Computed values

compound	space group	method	E_form [eV/atom]
monoclinic TaMoReSe6	Cm	r2SCAN+D3(BJ)	-0.7